First-principles data

* Sr4V4O11 (space group #6): r²SCAN+U elastic stiffness constant C46 20.7 GPa
* YOF (space group #14): DFT-r2SCAN elastic stiffness constant C46 -5.9 GPa